Simulation summary

According to DFT (r2SCAN), the Co4Fe5Ge (100) surface (C2/m) has a ΔE_O* (r2SCAN) of -0.593 eV.
At the DFT (r2SCAN) level, Pd12Mn3Nb (P4/mmm) shows a bulk modulus K of 172 GPa.